Co2Pt4AuPd (P4mm) by HSE → net magnetic moment μ 0.71 μB/atom
RuCo3Ni3 (R3m) by mTASK → net magnetic moment μ 1.28 μB/atom
CoIn2Sc3 (P4/mmm) by WC → net magnetic moment μ 0.02 μB/atom
Mo2AuSe4 (Fd-3m), on the lattice of Cr2AuSe4 by GGA-PBEsol → net magnetic moment μ 0.25 μB/atom
ordered MnGaAl0.5In0.5 (Cm) by BEEF-vdW → net magnetic moment μ 0.48 μB/atom
MgMnMo2O8 (P2) by GGA-PBEsol → net magnetic moment μ 0.42 μB/atom
Ir3Mn (I4/mmm), ↑↑↓ by HSE → net magnetic moment μ 0.33 μB/atom
Fe2In (P-3m1) by HSE → net magnetic moment μ 1.86 μB/atom
Co4Ti3 (I4/mmm) by r²SCAN (remark: doubtful: two programs disagree under PBEsol) → net magnetic moment μ 0.72 μB/atom
CuV2O6 (P-1), -2.4% biaxial strain in the (001) plane by optB86b-vdW+U → net magnetic moment μ 0.11 μB/atom
AgMnSe2 (R3m) by HSE → net magnetic moment μ 1.00 μB/atom
layered perovskite O4Sr2V by HSE → net magnetic moment μ 0.14 μB/atom
zinc-blende MnTe, +1.5% biaxial (111) strain at constant perpendicular cell length by MS-PBEl → net magnetic moment μ 2.50 μB/atom
Al3Co6Hf2Mo (P4/mmm) by r²SCAN (remark: doubtful) → net magnetic moment μ 0.46 μB/atom
FeI3 (R-3) by HISS → net magnetic moment μ 1.25 μB/atom
Ga2MgRh4V (P4/mmm) by r²SCAN → net magnetic moment μ 0.15 μB/atom